Bi2SbS3 in P3m1, No. 156 | DFT (LDA) | computed VBM–CBM gap: 0.00 eV